hexagonal aluminum boride (AlB₂) (space group P6/mmm) (under uniaxial strain of +0.5% in the [0001] direction) was studied in DFT (r2SCAN), where its lowest zone-center optical phonon frequency (negative if imaginary) equals 296.6 cm-1. Within DFT (r2SCAN), monoclinic Ga₃Al₂As₃P₂ (space group Cm) (+0.75% [001]/[010] shear strain) is found to have a lowest zone-center optical phonon frequency (negative if imaginary) of 74.64 cm-1.